formula  space group  method  formation enthalpy [eV per atom]
K2CrOF5  Cmcm  DFT-r2SCAN  -2.80
Ga3B5N7As  R3m  rVV10  -0.48